DFT results

crystal & symmetry & case & functional & conduction band minimum below the vacuum level [eV] \\
\hline
Cs2TlAs (0 1 0) surface & Amm2, No. 38 & slab thickness = 5.6 Å & GGA-PBEsol & 1.1 \\